Crystal & Case & Method & Remark & Result \\
\hline
TMS-functionalized α-cristobalite SiO$_2$(101) with 2.4 O-TMS and 2.4 OH per nm² & Cl atom (bonded to Zr; accepting an H bond from O; one of 4 alike) of intact adsorbed ZrCl4, coverage 0.61 per nm² & HSE06 ΔSCF on r2SCAN+rVV10 geometries & not checked against measurements; one of several forms of this termination & Cl 2p3/2 XPS chemical shift referenced to the Cl atom bonded to Zr in the free ZrCl$_4$ molecule -1.98 eV \\
bare (100)-oriented silicon surface with asymmetric dimers in a primitive (2×2) pattern & Cl atom (in C2H6ClSi; bonded to Si) of reacted SiMe2Cl2 (split into C2H6ClSi (on Si) and Cl (on Si)), coverage 0.85 per nm² & r2SCAN ΔSCF on r2SCAN+rVV10 geometries & not checked against measurements; other products may be lower & core-level Cl 2p3/2 binding-energy shift (relative to Cl bonded to Si in gaseous SiMe2Cl2) -1.39 eV; initial-state part of the Cl 2p3/2 shift (relative to Cl bonded to Si in gaseous SiMe2Cl2) 0.44 eV; final-state (screening) part of the Cl 2p3/2 shift (relative to Cl bonded to Si in gaseous SiMe2Cl2) -1.83 eV \\
pristine RuAl (110) facet & Cl atom (bonded to Al and 2 Ru of the surface) of reacted SiCl2 (split into ClSi (on Al and Ru) and Cl (on Al and Ru)), coverage 1.00 per nm² & PBEsol ΔSCF on r2SCAN+rVV10 geometries & not checked against measurements; other products may be lower & ΔBE(Cl 2p3/2) vs. Cl bonded to Si in SiCl$_2$(g) (adsorbate-free surface work function Φ added) -2.40 eV \\
β-Si3N4(0001) with 6.0 NH2 and 6.0 NH per nm² & Cl atom (in CH3AlCl; bonded to Al; accepting 3 H bonds from N) of the adsorbed product of the step N-H* + AlMe2Cl → N-AlMeCl* + CH4, coverage 0.67 per nm² & PBEsol ΔSCF on r2SCAN+rVV10 geometries & not checked against measurements; the product may have lower forms & core-level Cl 2p3/2 binding-energy shift (relative to Cl bonded to Al in gaseous AlMe2Cl) -2.68 eV \\
bare Ir(111) surface & Cl atom (bonded to Ti, and to Ir of the surface; one of 3 alike) of intact adsorbed TiCl4, coverage 0.98 per nm² & RPBE ΔSCF on r2SCAN+rVV10 geometries & not checked against measurements & ΔBE(Cl 2p3/2) vs. Cl bonded to Ti in TiCl$_4$(g) (adsorbate-free surface work function Φ added) -2.34 eV \\
bare Mo(110) surface & Cl atom (in Cl2Ti; bonded to Ti, and to Mo of the surface; one of 2 alike) of reacted TiCl4 (split into Cl2Ti (on Mo) and 2 × Cl (on Mo)), coverage 0.89 per nm² & RPBE ΔSCF on r2SCAN+rVV10 geometries & not checked against measurements; other products may be lower & ΔBE(Cl 2p3/2) vs. Cl bonded to Ti in TiCl$_4$(g) (adsorbate-free surface work function Φ added) -2.47 eV \\
bare Ru(0001) surface & Cl atom (bonded to Nb, and to Ru of the surface; one of 2 alike) of intact adsorbed NbCl5, coverage 0.99 per nm² & RPBE ΔSCF on r2SCAN+rVV10 geometries & not checked against measurements & Cl 2p3/2 CLS w.r.t. Nb-bound Cl in NbCl$_5$(g) (heavy-neighbour distance 2.32 Å, adsorbate-free surface WF added) -1.65 eV \\